the aqueous cleavage of the Ge-H bond of GeH(GeH3)F-H (a cluster model of germanium) by water, 3 further explicit waters, in pure water, associative path / ωB97M-V/SMD//B3LYP-D4 (remark: this method missed its lab check) / electronic energy of the reactant complex relative to the isolated reactants: -25.2 kJ mol⁻¹ / electronic energy of the intermediate (IM, adduct) relative to the separated-reactant asymptote: -28.5 kJ mol⁻¹ / electronic energy of the second transition state relative to the separated reactants (Ge-H breaks and 4 H transfers): 101.1 kJ/mol / ΔE_elec of the product complex vs. separated reactants: -22.8 kJ mol⁻¹
H3O⁺-mediated Zr–O bond hydrolysis in ZrF3–OZr(OH)3 (ZrO2 cluster model) in aqueous solution, 3 additional explicit water molecules, 1 M etchant, hydrolysis / ωB97M-V/SMD//B3LYP-D4 (remark: this method missed its lab check; includes the metal's uptake of water; the metal may hold too few waters; forms with a further bridge, which can be much lower, were left out) / electronic energy of the reactant complex relative to the isolated reactants: -200.6 kJ mol⁻¹ / ZPE-uncorrected electronic energy of the Zr–O scission saddle point relative to the separated-reactant limit: -135.0 kJ mol⁻¹ / ΔE_elec of the product complex vs. separated reactants: -157.1 kJ mol⁻¹